Q: What does r²SCAN+rVV10 give for the etch step *NiBr + *Br → NiBr2(g) (the Ni is an adatom, and takes Br from the terrace) on Br-covered NiAl(110) (1.1 Br/nm² on the terrace) (surface area of 0.92 nm² per cell) (remark: not checked against measurements; the open-shell product is less sure)?
A: The reaction energy (to the separated products) is 2.76 eV, the desorption energy of the gaseous product is 2.66 eV and the desorption energy of the gaseous product (from its lowest adsorbed form found) is 2.91 eV.

Task: estimate the HSE06 on r²SCAN geometries result for an O atom (bonded to 1 Ga and 2 Zn; 2.42 Å from the defect) at interstitial H (charge -1; as H on metal; nearest metals In at 1.8 Å, Zn at 1.9 Å, Zn at 1.9 Å, Zn at 2.3 Å and Ga at 3.2 Å) in amorphous In-Ga-Zn oxide (In:Ga:Zn = 2:1:1) (remark: such values missed their lab check; a learned potential made the glass; usually not the lowest form at this charge).
Answer: quadrupole coupling C_Q of ¹⁷O 4.64 MHz

Q: What does r²SCAN+rVV10 give for a vacuum-separated HfO<sub>2</sub> (011) slab containing 8 cation planes and constructed from the non-centrosymmetric orthorhombic structure (space group Pca2_1) (polar axis along c, 2 H<sub>2</sub>O adsorbed on each surface per 37 Å² cell) (remark: not checked against measurements)?
A: The energy of the crystal that it was cut from relative to the bulk monoclinic (P21/c) phase is 44.8 meV per cation.

Q: What does DFT-LDA give for the 8-formula-unit perovskite CaTiO<sub>3</sub> cell containing 2 La in place of Ca and 1 vacant Ca site (lowest arrangement found, stress-free, space group Pmm2, pseudocubic axes a ≤ b ≤ c) (remark: not checked against measurements)?
A: The lattice constant a is 3.778 Å, the lattice constant b is 3.790 Å, the lattice constant c is 3.825 Å and the volume per formula unit is 54.78 Å³.

Task: estimate the CCSD(T)//ωB97X-D3(BJ) result for bond breaking in a free NH molecule to give neutral N and H atoms (remark: not checked against measurements).
Answer: bond dissociation energy at 0 K 3.33 eV

Q: What does r²SCAN give for an O atom (bonded to 1 In and 3 Ga; 2.99 Å from the defect) at an O vacancy holding one H (charge +1; as H on metal; the missing O was bonded to 3 Ga; nearest metals Ga at 1.8 Å, Ga at 1.8 Å, Ga at 2.2 Å, Ga at 3.5 Å and Ga at 3.9 Å) in a-In-Ga-O (cation ratio In:Ga = 1:5) (remark: not checked against measurements; a learned potential made the glass; without the cell's charged background, about 0.2 eV higher per unit of positive charge; with the core hole its sign may differ)?
A: The initial-state O 1s binding-energy shift (relative to its element's mean in the defect-free film) is -0.23 eV and the initial-state O 1s binding-energy shift (relative to the same atom without the defect) is 0.11 eV.

Task: estimate the LAK on r²SCAN geometries result for an O atom (bonded to 2 In and 1 Ga at 1.92 to 2.11 Å) in non-crystalline In–Ga–Zn oxide with [In]:[Ga]:[Zn] = 10:1:1 (melt-quench model no. 2, without defects) (remark: such values missed their lab check; a learned potential made the glass).
Answer: quadrupole coupling C_Q of ¹⁷O 3.06 MHz

Task: estimate the RPBE result for vanadium at a substitutional site in Cu (Fm-3m, cubic).
Answer: local magnetic moment of the V defect atom along the cell's 1.95 μB

Q: What does transition-state theory on r²SCAN+rVV10 give for the etch step (*O)3Si(OH) + HF(g) → (*O)3SiF + H2O(g) (HF replacing OH) on SiO<sub>2</sub> (amorphous, free surface OH: 1.4 nm⁻²) (Si center with Si-O distances of 1.62, 1.63, 1.65 and 1.66 Å before reaction, 1.62 Å bond cleaved, 1.45 nm² simulation cell) (remark: this method missed its lab check on barriers; one patch of a glass that a learned potential made; one site of one small amorphous model; the surface is metastable, as it has a lower form)?
A: The log10 of the rate of crossing the barrier in s⁻¹ (from the gas at 1 Torr, per free site, 25 °C) is -5.7, the log10 of the rate of crossing the barrier in s⁻¹ (from the gas at 1 Torr, per free site, 250 °C) is -2.2, the log10 of the rate of crossing the barrier in s⁻¹ (from the gas at 1 Torr, per free site, 600 °C) is -0.4, the log10 of the rate constant of crossing the barrier in s⁻¹ (from the adsorbed state, 25 °C) is -3.7, the log10 of the rate constant of crossing the barrier in s⁻¹ (from the adsorbed state, 250 °C) is 2.9 and the log10 of the rate constant of crossing the barrier in s⁻¹ (from the adsorbed state, 600 °C) is 6.3.

Q: What does PBEsol on HSE06 geometries give for the O<sub>i</sub>–O<sub>i</sub> center in monoclinic O<sub>2</sub>Zr (P2<sub>1</sub>/c, monoclinic) (charge +1, spin 1/2, about C1 symmetry, nucleus: O with 1 O at 1.36 Å and 3 Zr at 2.22 to 2.83 Å, part of the defect and with the most spin) (remark: the sign means little, as η is near 1)?
A: The quadrupole coupling eQVzz/h of ¹⁷O is 12.0 MHz.

Task: estimate the RPBE//r²SCAN+rVV10 result for the removal of one surface atom as Ru(g) on initially bare RuAl(110), after adsorbing 1.0 Br per nm² (1.00 nm² cell) (remark: not checked against measurements; an upper bound; r2SCAN+rVV10's magnetism here may be an artefact).
Answer: removal energy (at the easiest site found, with any ligands taken from the surface) 6.57 eV

Task: estimate the ωB97M-V//ωB97X-D3(BJ) result for gaseous GeMe2(NH2) (name: amidodimethylgermanium).
Answer: change in the cation's energy on relaxing from the neutral's geometry -1.14 eV and change in the anion's energy on relaxing from the neutral's geometry -0.68 eV

Q: What does transition-state theory on HSE06-D3(BJ)//r²SCAN+rVV10 give for the reaction SiCl4 → SiCl3* + Cl* on buckled-dimer p(2×2) phase of the clean Si<sub>0.5</sub>Ge<sub>0.5</sub> (100) face (1.22 nm² supercell, gas pressure 10 Pa) (remark: r2SCAN+rVV10 missed its lab check on sticking probabilities; a by-product's leaving isn't counted; a lower path may exist; one random arrangement of the alloy; the saddle covers only part of the step; with estimated vibrations)?
A: The log10 of the net rate per site in s⁻¹, ignoring competing reactions (150 °C) is 2.2, the log10 of the net rate per site in s⁻¹, ignoring competing reactions (250 °C) is 2.0, the log10 of the net rate per site in s⁻¹, ignoring competing reactions (350 °C) is 1.9 and the log10 of the net rate per site in s⁻¹, ignoring competing reactions (450 °C) is 1.8.

Task: estimate the r²SCAN result for an O atom (bonded to 1 In, 1 Ga and 2 Zn; to 2 In, 1 Ga and 1 Zn without the defect; 2.44 Å from the defect) at interstitial H (charge -1; as H on metal; nearest metals In at 1.9 Å, In at 2.1 Å, Ga at 2.2 Å, Zn at 3.0 Å and Zn at 3.1 Å) in non-crystalline In–Ga–Zn oxide with [In]:[Ga]:[Zn] = 5:1:3 (remark: not checked against measurements; a learned potential made the glass; usually not the lowest form at this charge; without the cell's charged background, about 0.2 eV higher per unit of positive charge; with the core hole its sign may differ).
Answer: initial-state O 1s binding-energy shift (relative to its element's mean in the defect-free film) 0.08 eV and initial-state O 1s binding-energy shift (relative to the same atom without the defect) 0.06 eV

Q: What does B2GP-PLYP-D3(BJ)//ωB97X-D3(BJ) give for gaseous ReO2Br (name: bromodioxorhenium) (remark: not checked against measurements)?
A: The adiabatic ionization energy is 9.50 eV, the vertical electron affinity is 2.06 eV, the adiabatic electron affinity is 2.33 eV and the anion vertical detachment energy is 2.56 eV.

Q: What does r²SCAN-D4//PBE0-D3(BJ) give for the gas-phase reaction Mo(CH2CHCH2)4 → Mo(CH2CHCH2)2(CH2CHCH) + CH3CHCH2 (remark: not checked against measurements)?
A: The reaction enthalpy at 298 K is 145.0 kJ/mol.